| Formula | Symmetry | Case | Functional | Remark | Result |
|---|---|---|---|---|---|
| C2In13 | R-3m | - | DFT-r2SCAN | - | density of states within about 0.4 eV of the Fermi energy 0.321 states/eV per atom |
| Hg3Be4S3Te4 | R3m | - | DFT-PBEsol | - | density of states within about 0.4 eV of the Fermi energy 0.136 states/eV per atom |
| Pt4S6Se4Ta | P3m1 | - | BEEF-vdW | - | density of states within about 0.4 eV of the Fermi energy 0.223 states/eV per atom |
| AlSiTa | P21/m | - | DFT-r2SCAN | - | density of states within about 0.4 eV of the Fermi energy 0.337 states/eV per atom |
| Te7Y5 | C2/m | - | GAM | - | density of states within about 0.4 eV of the Fermi energy 0.310 states/eV per atom |
| As2Ba3Cr2O5Sc2 | I4/mmm | (100) biaxial strain, ε = -1% | DFT-r2SCAN | - | density of states within about 0.4 eV of the Fermi energy 0.265 states/eV per atom; maximum local spin moment 3.434 Bohr magnetons; strain energy per atom 1.418 meV atom⁻¹; avg. in-plane stress (+ = tension) -1.150 GPa |
| CoNb2Ru5Ta2 | P-1 | - | DFT-HSE06 | - | density of states within about 0.4 eV of the Fermi energy 0.315 states/eV per atom |
| NbWMn4 | P-3m1 | +1% biaxial strain in the (0001) plane | vdW-DF3-opt1 | doubtful: the average over energy may be far from the value at the Fermi level itself, and can even change the other way | density of states within about 0.4 eV of the Fermi energy 1.410 states/eV per atom |